Calculations on Al2CuSe4 in I-42m with DFT (r2SCAN) (remark: without LO-TO splitting) yield a highest optical phonon frequency at Γ of 396 cm-1.